Calculated properties

Calculations on the In_{Mg} defect in Zn2MgS2Se (Cm, No. 8) (sublattice concentration 1/6) with HSE06 (remark: doubtful) yield a net spin magnetic moment per cell of 0.500 μ_B and a highest spin moment of any atom of 0.166 μ_B.

Calculations on the Se_{Br} defect in HfCl2Br2 (P2/c, No. 13) (sublattice concentration 1/12) with rVV10 yield a net spin magnetic moment per cell of 1 μ_B and a highest spin moment of any atom of 0.527 μ_B.

With r²SCAN, we obtain for P substituting for O (site 6 of 6) in Ca2LaNbO6 (Pc) (1 in 24) a net spin magnetic moment per cell of 1 μ_B and a highest spin moment of any atom of 0.458 μ_B.

With LDA, we obtain for the Se_{Ag} defect in AgNCO (P2_1/m, No. 11) (sublattice concentration 1/8) a net spin magnetic moment per cell of 0.999 μ_B and a highest spin moment of any atom of 0.331 μ_B.

Calculations on substitutional vanadium on the Hf site in GeHfO3 (R3m, No. 160) (sublattice concentration 1/9) with r²SCAN yield a net spin magnetic moment per cell of 1 μ_B and a highest spin moment of any atom of 0.971 μ_B.

With r2SCAN-L, we obtain for Se substituting for Ge in orthorhombic CuGeO3 (Pmma) (12.5% Se) (remark: not the ground state) a net spin magnetic moment per cell of 8 μ_B and a highest spin moment of any atom of 0.660 μ_B.

With vdW-DF2, we obtain for the In_{Sn} defect in Sn2HfBa3O9 (P-3m1, No. 164) (sublattice concentration 1/6) (remark: doubtful) a net spin magnetic moment per cell of 0.975 μ_B.

With TM, we obtain for the neutral In_{As} defect (site 4 of 7) in Ga2In5As7 (P1, No. 1) (supercell size: 28 atoms) (remark: doubtful) a net spin magnetic moment per cell of 0.444 μ_B and a highest spin moment of any atom of 0.065 μ_B.

With r2SCAN+D3(BJ), we obtain for a neutral Sb vacancy in B3PAsSb (Cm) (36-atom cell) a net spin magnetic moment per cell of 1 μ_B and a highest spin moment of any atom of 0.296 μ_B.

Calculations on the W_{Cu} defect in copper(I) nitride (Pm-3m, No. 221) (sublattice concentration 1/24) with r2SCAN+rVV10 (remark: doubtful: the moment doesn't fit the electron count, so bands are partly filled on this k-mesh) yield a net spin magnetic moment per cell of 1.444 μ_B and a highest spin moment of any atom of 0.542 μ_B.

With HISS, we obtain for the neutral V_{Sc} defect (site 1 of 4) in AlIn2Sc4N7 (Cm, No. 8) (supercell size: 42 atoms) (remark: doubtful) a net spin magnetic moment per cell of 3 μ_B.

Calculations on the neutral V_{Sb} defect in tetragonal sodium thioantimonate (supercell size: 32 atoms) with PBEsol yield a net spin magnetic moment per cell of 3 μ_B and a highest spin moment of any atom of 0.489 μ_B.

With LDA, we obtain for the Bi_{Se} defect (site 2 of 3) in Rb2Sb2SSe3 (P1, No. 1) (sublattice concentration 1/12) a net spin magnetic moment per cell of 1 μ_B and a highest spin moment of any atom of 0.641 μ_B.

Calculations on Mo substituting for W in Sr2CoWO6 (P21/c) (1 in 4) with HSE06 yield a net spin magnetic moment per cell of 12 μ_B and a highest spin moment of any atom of 2.701 μ_B.

Calculations on the Nb_{Sc} defect (13-fold site) in Au2CoSc3 (P4/mmm, No. 123) (sublattice concentration 1/12) with LDA (remark: doubtful) yield a net spin magnetic moment per cell of 0.000 μ_B.

With r2SCAN+D3(BJ), we obtain for the S_{O} defect (site 4 of 6) in RuLaCa2O6 (Pc, No. 7) (sublattice concentration 1/24) (remark: not the ground state) a net spin magnetic moment per cell of 12 μ_B and a highest spin moment of any atom of 1.795 μ_B.